DFT results

TM gives the (11-20) surface of InAlNSb (space group P3m1) (3.9 Å film) a calculated smallest valence-to-conduction band gap at the same k-point of 1.624 eV. r2SCAN meta-GGA gives a neutral Rh-on-P antisite (next to 3 Hf and 6 Rh) in HfRhP (space group P31m) (27-atom cell) a mean radial shift ⟨Δr⟩ of the defect's first neighbours (negative if inward) of 0.039 Å and a maximum atomic displacement in the host lattice of 0.139 Å. HSE06 hybrid DFT predicts that the (110) facet of In2PBi (space group #122) (film thickness 6.7 Å) has an E_vac − E_CBM of 4.14 eV. r2SCAN+SOC predicts that a neutral missing Ta atom (v_Ta) in Ta2HfSi2 (space group #127) (30-atom supercell, elemental reference states) has a defect formation enthalpy ΔH_f of 3.03 eV. HSE12s gives the (010) facet of CoZr2Ge2 (space group #12) (film thickness 7.9 Å) a vacuum work function of 4.29 eV. DFT-LDA gives WV2TiSi2 (space group #6) a N(E) within ~0.4 eV of E_F of 0.735 states/eV per atom. HSE06 hybrid DFT gives a neutral missing S atom (v_S) in AuHf4C2S (space group #187) (32-atom supercell, elemental reference states) (remark: doubtful: it includes the strain energy of another functional's geometry) a defect formation enthalpy ΔH_f of 4.11 eV. vdW-DF-cx gives a neutral Cu-on-Au antisite defect (Cu_Au) (next to 2 Au and 10 Cu) in Cu7Au3 (space group #2) (30-atom supercell, Cu-rich conditions) (remark: doubtful: it includes the strain energy of another functional's geometry) a defect formation enthalpy ΔH_f of 0.12 eV. HSE06 hybrid DFT gives a neutral missing Y atom (v_Y) (3-fold site) in Ir2Y5Sb (space group #69) (32-atom supercell, elemental reference states) (remark: doubtful: it includes the strain energy of another functional's geometry) a defect formation enthalpy ΔH_f of 2.70 eV. HISS gives the (11-20) surface of SrMg2Rh (space group R3m) (4.6 Å film) a N(E) within ~0.2 eV of E_F of 0.417 states/eV per atom. r2SCAN+D3(BJ)-ATM gives the (010) surface of Mg2ScSn3 (space group Cmmm) (21.4 Å film) a vacuum work function of 3.79 eV. r2SCAN meta-GGA predicts that TiCoAl (space group I4mm) has an a-axis lattice constant of 2.819 Å and a c-axis lattice parameter of 10.12 Å. MACE-MPA-0 (machine-learned potential) gives Bi2GaTi3Zr3 (space group #189) a V/N of 20.8 Å3/atom. r2SCAN meta-GGA predicts that the (110) surface of Ti5CN4 (space group I4/mmm) (8.4 Å film) has a N(E) within ~0.2 eV of E_F of 0.389 states/eV per atom. HSE06 hybrid DFT gives the (101) facet of GaCu2Hf2 (space group #127) (film thickness 13.2 Å) a N(E) within ~0.2 eV of E_F of 0.470 states/eV per atom. vdW-DF3-opt2 predicts that Te at the Si position (Te_Si) in FeSi-type ruthenium monosilicide (space group #198) (substitution level 1/16) (remark: doubtful: it includes the strain energy of another functional's geometry) has a substitutional energy of 3.29 eV. r2SCAN+D3(BJ) predicts that the (10-10) facet of Al7Zn2 (space group #162) (film thickness 12.7 Å) has a vacuum work function of 4.18 eV. DFT (PBEsol) predicts that Fe5Si3 (space group #229) has a N(E) within ~0.4 eV of E_F of 0.622 states/eV per atom, a spin polarization near E_F of 26.52 % and a maximum local spin moment of 2.421 μ_B. Experiment gives Fe5Si3 (Mn5Si3 type, P63/mcm) an ordered moment of 1.05 μB (for Fe, one of two inequivalent Fe sites). DFT (PBEsol) gives the (11-20) facet of SnCdS2 (space group #186) (film thickness 9.9 Å) an ionization energy of 5.28 eV. v2-sregTM gives a nanosheet of Mn2TaS6 (space group #12) (2 layers thick) a vacuum work function of 5.44 eV. DD-r2SCANH gives Cl at the F position (Cl_F) (site 2 of 4) in Fe2BaF8 (space group #5) (substitution level 1/24) a calculated maximum bandgap in the neighbourhood of the Fermi energy of 5.729 eV, a calculated HOMO-LUMO energy gap ΔE_HL of 5.729 eV, a net spin magnetisation per cell of 0.000 μ_B and a maximum local spin moment of 4.330 μ_B. DFT (PBEsol) gives a neutral Pd-on-La antisite defect (Pd_La) (15-fold site) in PdLa3 (space group #63) (supercell of 24 atoms) a N(E) within ~0.4 eV of E_F of 1.275 states/eV per atom. HSE06 hybrid DFT predicts that the (100) facet of CoYSi (space group #129) (film thickness 9.8 Å) has a vacuum work function of 3.27 eV. SOGGA predicts that the (110) facet of Pd8Cr (space group #139) (film thickness 11.6 Å) (remark: not the ground state) has a N(E) within ~0.2 eV of E_F of 1.665 states/eV per atom, a spin polarization near E_F of 37.45 % and a maximum local spin moment of 2.656 μ_B. HSE06 hybrid DFT gives SnY5S4 (space group #87) a calculated VBM–CBM gap of 0.00 eV. MACE-MPA-0 (machine-learned potential) predicts that a neutral Br-on-Ge antisite defect (Br_Ge) in Cs2GeBr6 (space group #225) (36-atom supercell, elemental reference states) has a defect formation enthalpy ΔH_f of 3.54 eV. SOGGA predicts that Al6CuNi2Pt3 (space group #10) has a N(E) within ~0.4 eV of E_F of 0.349 states/eV per atom. r2SCAN meta-GGA gives the (100) facet of AlGaAs2 (space group #44) (film thickness 5.6 Å) a specific surface energy of 0.30 J m⁻². DFT (PBEsol) gives VMnGa (space group I4mm) a N(E) within ~0.2 eV of E_F of 1.046 states/eV per atom, a ⟨v_F⟩ of 2.089 10⁵ m/s, a Voigt–Reuss–Hill shear modulus of 93.41 GPa, a polycrystalline Young's modulus (Hill) of 242.5 GPa, a single-crystal elastic constant C11 of 317.4 GPa and a single-crystal elastic constant C12 of 154.9 GPa. optB88-vdW gives AlGaLa2Si4 (space group #38) (remark: doubtful: it includes the strain energy of another functional's geometry) a mixing enthalpy with respect to Amm2 La2GaAl5 and Amm2 La2GaSi5 of -2.798 meV per atom. MACE-MPA-0 (machine-learned potential) predicts that CaFeCoC2 (space group I-4m2) has a heat of formation of -0.12 eV per atom. optB86b-vdW predicts that the (100) facet of AuNiPdTi (space group #119) (film thickness 9.6 Å) has a N(E) within ~0.2 eV of E_F of 0.814 states/eV per atom.